Calculated properties

Crystal; Symmetry; System; Functional; Remark; Result
KInH2Se2; Pm; -; mBJ; -; calculated smallest direct gap 1.197 eV
Sr2HfRuO6; P4/mmm; -; SevenNet-0 (machine-learned potential); without LO-TO splitting; top optical phonon 703 cm⁻¹
AlGaNSb; Pc; -; PBE; -; "lattice constant a 6.573 Å; lattice constant b 7.901 Å; lattice constant c 5.751 Å; density 5.170 g/cm³; mean distance to the nearest neighbour 2.119 Å; β of the conventional cell 90.81 °"
SnSi2Ge3; Cm; Cm order with 50% unlike pairs; LDA; -; energy relative to the Cm order with 44% unlike pairs -11.85 meV/atom
ordered Hf0.5Ti0.5S2; P21/m; -; PBE; doubtful; hole mass (harmonic mean over directions) 0.363 m_e
CdZn3S4; P-43m; -; PBEsol; -; mean electron mass 0.16 electron masses
LuScGa2O6; P-3m1; -; revPBE; doubtful: it includes the strain energy of another functional's geometry; energy of formation -2.45 eV per atom
rutile MnF2; P42/mnm; -; MACE-MPA-0 (machine-learned potential); not the ground state; lowest optical phonon at the zone centre (negative if imaginary) 65.86 cm⁻¹